First-principles data

r2SCAN meta-GGA run on Zr5Tc (space group C2/m, No. 12) finished: cell volume per atom = 21.5 Å³/atom
r2SCAN meta-GGA run on CdIn3Sb4 (space group P-43m, No. 215) finished: ρ_calc = 5.62 g/cm^3, signed distance to the hull of all other phases (positive above) = 55 meV per atom, cohesive energy = 2.46 eV per atom, DOS at the Fermi level = 0.39 per eV per atom
r²SCAN, Reuss's bound at 300 K run on Rb4Au2O (space group I4/mmm, No. 139) finished: r2SCAN Reuss-averaged bulk modulus at 300 K = 12 GPa
r2SCAN meta-GGA run on PbHfO3 (space group Ima2) finished: ρ_calc = 10.24 g/cm^3, signed distance to the hull of all other phases (positive above) = 19 meV per atom, cohesive energy = 6.30 eV per atom
r²SCAN with the coupling to phonons run on ScZrS2 (space group P63/mmc, No. 194) finished: Sommerfeld constant γ from r2SCAN = 6.45 mJ/(mol K²)
r²SCAN+U run on Sr2Fe2F10·H2O (space group Cmce, No. 64) finished: computed band-gap energy = 3.79 eV
r2SCAN meta-GGA run on BeBC3N3 (space group R3m, No. 160) (remark: without LO-TO splitting) finished: ω_max(Γ) = 2276 cm-1
r2SCAN meta-GGA run on ZnSnSe2 (space group R3m, No. 160) finished: high-frequency relative permittivity = 9.01
optB86b-vdW run on Bi2InAlSe6 (space group Cm) finished: ρ_calc = 5.99 g/cm^3, signed distance to the hull of all other phases (positive above) = 74 meV per atom
r2SCAN meta-GGA run on Na4Cr2O8·3H2O (space group Fdd2) finished: hydrostatic piezoelectric strain constant = 2.2 pC/N, minimum principal converse piezoelectric coefficient d with the field along the polar axis = -0.5 pC/N, maximum shear piezoelectric coefficient = 7.1 pC/N, k²_max (thickness-shear mode) = 1.5 %
DFT (PBE) run on BaCu2Ge2 (space group I4/mmm, No. 139) finished: ρ_calc = 6.63 g/cm^3, signed distance to the hull of all other phases (positive above) = 2 meV per atom, cohesive energy = 3.61 eV per atom, DOS at the Fermi level = 0.39 per eV per atom
HSE06 hybrid DFT run on Zn2Al3Sb3Te2 (space group C2, No. 5) finished: computed band-gap energy = 2.10 eV
r2SCAN meta-GGA run on LaHg2Si2 (space group I4/mmm, No. 139) finished: ρ_calc = 8.67 g/cm^3, signed distance to the hull of all other phases (positive above) = 313 meV per atom, DOS at the Fermi level = 0.39 per eV per atom
DD-r²SCANH run on scandium carbodiimide (space group P6322, No. 182) finished: computed band-gap energy = 5.40 eV
r²SCAN+rVV10 run on barium calcium tungstate (space group I4/m, No. 87) finished: ρ_calc = 6.73 g/cm^3, signed distance to the hull of all other phases (positive above) = -70 meV per atom, cohesive energy = 6.35 eV per atom
r2SCAN meta-GGA run on Cu4TiTe4 (space group I-42m), temperature: 300 finished: highest principal lattice thermal conductivity (LTC) at 300 K from an r2SCAN phonon BTE calculation = 3.95 W m⁻¹ K⁻¹, lattice contribution to the thermal conductivity at 300 K (directional average, single isotope per element, r2SCAN + BTE) = 3.77 W m⁻¹ K⁻¹, fractional four-phonon contribution to the inverse lifetime of heat-carrying phonons at 300 K from Boltzmann transport theory at the r2SCAN level = 10 %, cutoff MFP giving half of the total lattice thermal conductivity at 300 K by the BTE with the r2SCAN meta-GGA = 83.1 nm, a-axis lattice thermal conductivity at 300 K (r2SCAN, phonon BTE) = 3.95 W m⁻¹ K⁻¹, r2SCAN lattice thermal conductivity κ_L in the b direction at 300 K from the phonon Boltzmann equation = 3.95 W m⁻¹ K⁻¹
r2SCAN meta-GGA run on Th2Al2C3 (space group C2/m, No. 12) finished: net magnetization = 0.00 μB/atom
r2SCAN meta-GGA run on antimony selenobromide (space group Pnma, No. 62) finished: high-frequency relative permittivity = 8.18
r2SCAN meta-GGA run on TlGa(BO3)2 (space group R-3) finished: electron DOS mass = 0.59 m_0, electron effective mass in the lightest direction = 0.47 m_0, electron effective mass in the heaviest direction = 1.02 m_0, interband spacing to the next-higher band at the electron band edge = 4.58 eV, DOS effective mass m_d* for holes = 7.81 m_0, smallest principal effective mass of holes = 1.43 m_0
the Bethe-Salpeter equation (on r²SCAN's bands, from G0W0's gap) run on K2BeCl4 (space group I-42m, No. 121), gap: G0W0 finished: computed energy of the lowest optically active exciton (with E_g from G0W0) = 7.89 eV
r2SCAN meta-GGA run on BaIrSi (space group P213, No. 198) finished: average interband ε_2 from 800 to 2500 nm = 15.5, average 700–1350 nm optical absorption per particle volume for a small spherical nanoparticle in water = 8.0 μm² per μm³, average 400–700 nm optical absorption per particle volume for a small spherical nanoparticle in water = 15.7 μm² per μm³
DFT (PBEsol) run on LiMg3 (space group Fm-3m, No. 225) finished: enthalpy of formation = -0.03 eV per atom
r2SCAN meta-GGA run on RaZn2P2 (space group P-3m1, No. 164) finished: average electron effective mass = 0.42 m_0
r2SCAN meta-GGA run on TlC2O2 (space group C2/m, No. 12) finished: cell volume per atom = 16.8 Å³/atom